First-principles data

compound  space group  system  theory  remark  defect formation energy [eV]
ZrS2  C2/m  neutral S vacancy (site 2 of 3), 36-atom cell, S-rich  r2SCAN+D3(BJ)  -  3.70
Ta3Mo5  P4/mmm, tetragonal  neutral Mo monovacancy (VMo) (next to 2 Mo and 6 Ta), Ta-rich environment, 32 atoms per supercell  r2SCAN+SOC  -  3.46
Pt5InGe  P4/mmm  neutral Pt vacancy (12-fold site), 28-atom cell, from the pure elements  MS-PBEl  doubtful: it includes the strain energy of another functional's geometry  0.70
Ti4CrCN4  R3m, rhombohedral  neutral native C interstitial (C(i)), 40 atoms per supercell, pure elements as reference  r2SCAN+rVV10  doubtful: it includes the strain energy of another functional's geometry  5.54
WMoSSe3  P2_1/m, monoclinic  neutral W monovacancy (VW), 24 atoms per supercell, pure elements as reference  r²SCAN  doubtful: it includes the strain energy of another functional's geometry  4.87
CuIn2  I4_1/acd, tetragonal  neutral Cu monovacancy (VCu), In-rich environment, 24 atoms per supercell  r2SCAN+SOC  doubtful: it includes the strain energy of another functional's geometry  0.19
Mg2HgZn3S6  Cm, monoclinic  neutral Zn monovacancy (VZn) (site 3 of 3), 36 atoms per supercell, pure elements as reference  PET-OMat-S (machine-learned potential)  -  3.65
BaBS3  P1, triclinic  neutral S monovacancy (VS) (site 1 of 6), 30 atoms per supercell, pure elements as reference  revTPSS  doubtful: it includes the strain energy of another functional's geometry  2.06
Pd7Ag5  Pmm2  neutral Ag vacancy (next to 5 Ag and 7 Pd), 36-atom cell, Pd-rich  GGA-PBEsol  -  1.38
LaScCu4  P6/mmm, hexagonal  neutral H at an interstitial site (H(i)), 24 atoms per supercell, pure elements as reference  HSE  doubtful: it includes the strain energy of another functional's geometry  -0.31
Ag9In2Ga  P4/mmm, tetragonal  neutral In monovacancy (VIn), 24 atoms per supercell, pure elements as reference  DFT-LDA  doubtful: it includes the strain energy of another functional's geometry  1.67
Hf2Sn2S7Se  Pm  neutral Se-on-Sn antisite (next to 6 S), 24-atom cell, from the pure elements  rVV10  -  1.84
Ba9SrCa2  P4/mmm, tetragonal  neutral Ca antisite on the Ba site (CaBa) (site 1 of 4), 24 atoms per supercell, pure elements as reference  GGA-PBEsol  -  0.11
ZrTi3N  Pm-3m, cubic  neutral N monovacancy (VN), 35 atoms per supercell, pure elements as reference  PET-OMat-S (machine-learned potential)  -  3.86
Na3VBr6  C2, monoclinic  neutral Na monovacancy (v(Na)) (site 2 of 3), 30 atoms per supercell, pure elements as reference  WC  doubtful: it includes the strain energy of another functional's geometry  3.02
TiPt9Pd2  P4/mmm, tetragonal  neutral Ti antisite on the Pt site (TiPt) (site 1 of 4), 24 atoms per supercell, pure elements as reference  r²SCAN  -  -1.04
GaAl5PAs5  R3  neutral As vacancy (site 2 of 3), 24-atom cell, from the pure elements  HSE  doubtful: it includes the strain energy of another functional's geometry  4.30
Br4Cs2I2Pd  I4/mmm, #139  neutral iodine antisite on the palladium site, pure-element reservoirs, 36-atom supercell  r²SCAN  -  2.10
Y4Sn3  I-43d, cubic  neutral Y monovacancy (VY), Y-rich environment, 28 atoms per supercell  HSE  doubtful: it includes the strain energy of another functional's geometry  3.45
HgRhF6  R-3  neutral Rh interstitial, 32-atom cell, from the pure elements  HSE  doubtful: it includes the strain energy of another functional's geometry  -1.51
BaMnIrAs2  I-4m2, tetragonal  neutral Mn antisite on the Ir site (MnIr), 25 atoms per supercell, pure elements as reference  PET-OMat-S (machine-learned potential)  not the ground state  0.26
Zr8In2C3N3  P-3m1, trigonal  neutral Zr monovacancy (VZr) (next to 6 N), 48 atoms per supercell, pure elements as reference  HSE  doubtful: it includes the strain energy of another functional's geometry  3.94
Cd5Se3Te2  I-4m2, tetragonal  neutral Se monovacancy (VSe) (site 2 of 2), 30 atoms per supercell, pure elements as reference  DFT-LDA  doubtful: it includes the strain energy of another functional's geometry  3.00
InGa4AlN6  R3, rhombohedral  neutral Al antisite on the Ga site (AlGa) (site 2 of 2), 24 atoms per supercell, pure elements as reference  HSE  -  -1.90